DFT results

Within DFT-PBEsol, the band of the symmetric Si-H stretch of SiH3 bonded to Ge (2 modes per cell) at the reacting site after the step Si2H6(g) → SiH3* + SiH3* (at the two atoms of one dimer (bare Ge and bare Ge)) on Si(001)-2×1 with all other surface sites capped by H (lateral cell size 2.4 nm²) (remark: the product may have lower forms) is found to have an average length of the stretching bonds of 1.499 Å.